DFT results

According to DFT-HSE06, an O dangling bond (backed by one Ge) near the interface of GeO2 on Ge(110) (1.6 Å into the amorphous GeO2 from interface 1) (remark: one site in one model; one charge is only metastable; the defect moves or rebonds away from this site; a nearby site is lower; a lower state of another sort isn't counted; its rebonding leaves an atom further out short of a bond; this method missed its lab check) has an energy of the +1/0 charge transition level above the valence-band maximum of germanium of -0.65 eV, a trap level depth Ec − Et for the +1/0 transition, relative to Ec of germanium of 1.32 eV, a thermodynamic charge-state transition energy (+1/0) measured from the valence band top of amorphous GeO2 of 2.57 eV and a (+1/0) charge transition level below the CBM of amorphous GeO2 of 2.62 eV.